Computed values

[r²SCAN] Rh [#225], Os solute (remark: this method missed its lab check on differences between solutes): activation energy for vacancy-mediated diffusion at equilibrium, referenced to the most stable site = 4.41 eV